Simulation summary

crystal & space group & case & method & remark & result \\
\hline
HgZn3S2Te2 & P3m1 & - & r2SCAN+SOC & - & volume 25.4 Å³/atom \\
FeIn2 & Fmmm & - & vdW-DF-cx & not the ground state; doubtful: it includes the strain energy of another functional's geometry & energy of formation 0.09 eV/atom \\
Cr3N & P6322 & - & PET-OMat-S (machine-learned potential) & without LO-TO splitting & top optical phonon 645 cm-1 \\
Mg2RhAu4 & I4/mmm & - & PET-OMat-S (machine-learned potential) & - & shear modulus (Hill average) 39.36 GPa; Young's modulus (Hill average) 105.0 GPa; elastic constant C11 170.3 GPa; elastic constant C12 69.02 GPa; elastic constant C13 84.38 GPa; elastic constant C33 131.4 GPa \\
Y2Sc2SeS3 & Pm & - & DFT (LDA) & - & calculated band gap 0.00 eV \\
Li2H6SO3 & Amm2 & - & r2SCAN+D3(BJ) & - & highest zone-centre vibration of the computed cell 3664 cm⁻¹ \\
Ta7NbMo4 & I4/mmm & - & DFT-PBEsol & - & longitudinal speed of sound in a polycrystal 4.721 km/s; transverse speed of sound in a polycrystal 2.203 km/s; elastic Debye temperature 288.5 K \\
FrKF2 & R-3m & - & PET-MAD-S 1.6 (machine-learned potential) & - & volume 24.5 Å³/atom \\
LiCd2GaS4 & I-42m & +3% biaxial strain parallel to (001) & HSE03 & - & lowest optical phonon at the zone centre (negative if imaginary) 67.98 cm⁻¹ \\
KBiSSe & R3m & - & GW (G₀W₀@HSE06) & - & calculated band gap 2.25 eV \\
VWSe3Te & P3m1 & - & r2SCAN+D3(BJ) & - & lowest optical phonon at the zone centre (negative if imaginary) 22.55 cm⁻¹ \\
SrRh2As2 & I4/mmm & +3.6% uniaxial strain parallel to [001] & DFT (r2SCAN) & - & mean transverse strain -0.916 % \\
Cu3AsTe4 & I-42m & -1% uniaxial strain along [100] & DFT (r2SCAN) & - & density of states within about 0.2 eV of the Fermi level 0.325 states/eV per atom; energy relative to the unstrained cell 0.354 meV/atom; uniaxial stress, positive in tension -0.426 GPa \\
MgAs2 & I4122 & - & DFT (r2SCAN) & - & mean electron mass 0.16 m_e \\
CoIn2 & P4/mmm & - & DFT (r2SCAN) & without LO-TO splitting & top optical phonon 230 cm-1 \\
TiRuWN3 & P-6 & - & hybrid DFT (HSE06) & - & calculated band gap 0.00 eV \\
LuInTa2O8 & Cm & - & r2SCAN+D3(BJ)-ATM & - & mean electron mass 1.33 m_e \\
CdI2-type SiS2 & - & -0.5% uniaxial strain parallel to [11-20] & r2SCAN+D3(BJ) & - & lowest optical phonon at the zone centre (negative if imaginary) 241.3 cm⁻¹ \\
Ca3AsClBr2 & P4/mmm & - & DFT-PBEsol & - & static permittivity 11.5 \\
MoSi & P213 & constrained to the VSi lattice & hybrid DFT (HSE06) & without LO-TO splitting & top optical phonon 513 cm-1 \\
Rb6ICl5 & P-62m & - & DFT (r2SCAN) & doubtful & hole mass (harmonic mean over directions) 3.682 m_e \\
Ti2MoPd3Ge3 & Amm2 & - & DFT (r2SCAN) & - & energy of formation -0.51 eV/atom \\
Cr4C5 & I4/m & - & DFT (r2SCAN) & - & density of states within about 0.2 eV of the Fermi level 0.797 states/eV per atom \\
NaLiCdO2 & C2/m & +2.25% biaxial strain parallel to (001) & DFT-PBEsol & - & lowest optical phonon at the zone centre (negative if imaginary) 47.56 cm⁻¹ \\